Within r²SCAN, Al2GaLa (space group No. 63) is found to have a colour CIELAB (L*) of 84, a colour CIELAB (a*) of 1, a colour CIELAB (b*) of 2 and a colour CIELAB (C*) of 2.
MoAlSb (space group I4mm) was studied in r²SCAN, where its colour CIELAB (L*) equals 78, its colour CIELAB (a*) equals 0.00, its colour CIELAB (b*) equals 2 and its colour CIELAB (C*) equals 2.
Within r²SCAN, CuRh4Sc3 (space group No. 166) is found to have a colour CIELAB (L*) of 76, a colour CIELAB (a*) of 3, a colour CIELAB (b*) of 7 and a colour CIELAB (C*) of 7.
AuSc3Ge3 (space group No. 12) was studied in r²SCAN, where its colour CIELAB (L*) equals 75, its colour CIELAB (a*) equals 0.00, its colour CIELAB (b*) equals 1 and its colour CIELAB (C*) equals 1.
Ga3In3Y2 (space group No. 47) was studied in r²SCAN, where its colour CIELAB (L*) equals 87, its colour CIELAB (a*) equals -2, its colour CIELAB (b*) equals 2 and its colour CIELAB (C*) equals 3.
Within r2SCAN+U, RuCrO4 (space group No. 109) is found to have a colour CIELAB (L*) of 56, a colour CIELAB (a*) of 7, a colour CIELAB (b*) of 4 and a colour CIELAB (C*) of 8.
NiGa (space group P6/mmm) was studied in r²SCAN, where its colour CIELAB (L*) equals 82, its colour CIELAB (a*) equals 2, its colour CIELAB (b*) equals 8 and its colour CIELAB (C*) equals 8.
Within r²SCAN, Al2ZrHf (space group No. 123) is found to have a colour CIELAB (L*) of 75, a colour CIELAB (a*) of 2, a colour CIELAB (b*) of 2 and a colour CIELAB (C*) of 2.